Computed values

TiCuAl5 (space group #160), Sn_Al (site 4 of 5), 1 in 20 by vdW-DF3-opt2 → density of states N(E) averaged over approximately E_F ± 0.4 eV 0.587 states/eV per atom